CaCuFeGe₂ (space group I-4m2), +2.4% biaxial strain in the (001) plane; optB88-vdW (remark: not the ground state); net magnetic moment μ 0.4 μ_B/atom